Calculated properties

When pentatitanium trisilicide (P63/mcm, #193) ((11-20) top surface, current along [0001], single crystal with fully diffuse surfaces) is calculated with r2SCAN + a Boltzmann size-effect model (remark: not checked against measurements; its bulk resistivity comes from a calculation that missed its lab check), the 295 K resistivity of a square nanowire, 5 nm × 5 nm cross-section is 43.0 μΩ cm, the 295 K resistivity of a square nanowire, 10 nm × 10 nm cross-section is 36.8 μΩ cm and the 295 K resistivity of a square nanowire, 20 nm × 20 nm cross-section is 33.5 μΩ cm.
When MoCl5 adsorbed on Ru(0001), with a quarter layer of O in hcp hollows (2×2) (coverage 0.99 per nm², intact) is calculated with r2SCAN+rVV10 (remark: at best metastable, as a reacted form is lower in r2SCAN+rVV10), the E_def(surface) is 0.24 eV, the ΔE_def of the adsorbate is 2.17 eV, the interaction term of the adsorption energy, with adsorbate and surface in their deformed geometries is -6.65 eV, the non-local dispersion part of the adsorption energy is -0.92 eV, the ΔE_ZPE on adsorption is 0.02 eV and the largest harmonic wavenumber of the adsorbed species is 376 1/cm.
When the reaction Ru(tmm)(CO)3 → Ru(tmm)(CO)2* + CO* (Ru(tmm)(CO)3 = tricarbonyl(trimethylenemethane)ruthenium) at a full inhibitor layer of 1-hexyne (bound by BuCCH → C6H9* + ½ H2; 6.1 per nm²) on clean copper (111) surface (1.48 nm² cell, gas at 10 Pa) is calculated with transition-state theory on r2SCAN+rVV10 (remark: not checked against measurements; a surface atom is drawn up, over an unknown barrier; from a constrained structure, not a true saddle; its electronic state is in doubt; with estimated vibrations), the Ea(from adsorbed state, 250 °C) in the Arrhenius rate law is 3.48 eV, the log₁₀ of the Arrhenius prefactor for the surface reaction starting from the adsorbed state, in s⁻¹, at 250 °C is 13.0, the log10 of the first-order rate constant for reaction of the adsorbed species, in s⁻¹, at 250 °C is -20.5 and the log10 of the reactive uptake coefficient at 250 °C is -36.1.
When gaseous SiCpMe (name: (cyclopentadienyl)(methyl)silicon) is calculated with binary-encounter-Bethe (BEB) theory on Hartree-Fock orbitals with an ωB97M-V threshold (remark: not checked against measurements), the maximum of the total ionization cross section σ_ion(E) for electron collisions is 17.7 Å² and the peak position of the electron-impact ionization cross section is 67 eV.
We ran LDA on zinc blende GaN with Mg on 33.3% of the cation sites and Nb on 16.7% of the cation sites (stress-free, one quasi-random Ga24Mg16Nb8N48 cell) (remark: not checked against measurements) and found that its energy relative to the wurtzite-type (B4) structure is 54.7 meV per formula unit.
When the reaction SiCl2(g) + Cl* → SiCl3* (insertion in a surface bond) at a surface Si atom on biaxially strained Cl-covered Si(001)-(2×1), ε = +1.5% (2.44 nm² cell) is calculated with rev-vdW-DF2//r2SCAN+rVV10 (remark: not checked against measurements), the activation barrier from the adsorbed state is 0.33 eV, the apparent barrier referenced to separated reactants is 0.08 eV, the barrier for the reverse reaction is 1.48 eV and the Ea,overall (largest energy increase from any state to a later one) is 0.33 eV.
We ran harmonic transition-state theory on r2SCAN+rVV10//rev-vdW-DF2 on the reaction cyclo[C(CH2CH3)(SiH3)CHCHCHCH]* → (EtCp)* + SiH3* on Si-terminated IrSi(011) (axes b < a < c) (remark: the same calculation in rev-vdW-DF2 missed its lab check on barriers; a much lower path may exist; it probably has a faster way to split; further bonds break past the saddle) and found that its log10 of the forward rate coefficient in s⁻¹ at 200 °C is -2.3, its log10 of the forward rate coefficient in s⁻¹ at 300 °C is 0.7, its log10 of the forward rate coefficient in s⁻¹ at 400 °C is 2.8, its log10 of the reverse rate constant in s⁻¹ at 300 °C, per site at unit coverages is -11.4 and its log10 of the reactive sticking probability at 300 °C is -0.5.
We ran ωB97M-V/C-PCM//B3LYP-D4 on the aqueous cleavage of the Ga-P bond of Ga(OH)2(H2O)-PH2 (a cluster model of GaP) by OH⁻ (1 further explicit water, etchant at 1 mol/L, hydrolysis) (remark: this method missed its lab check; the metal has fewer neighbors than in many solids, so may react far more easily than its film; the metal may hold too few waters; with so few waters the separated reactants lie too high, so the etchant seems too reactive; ωB97M-V's barriers on metals are below measured ones) and found that its activation free energy at 25 °C (largest rise from the reactants or any earlier minimum) is 99.9 kJ mol⁻¹ and its log10 of the per-bond transition state theory rate in s⁻¹ at 25 °C in 1 M etchant is -4.7.